Computed values

| crystal | space group | case | method | N(E) within ~0.4 eV of EF [states/eV per atom] |
|---|---|---|---|---|
| ZrTiTe2 | #187 | 4/4 SL | DFT-PBEsol | 0.406 |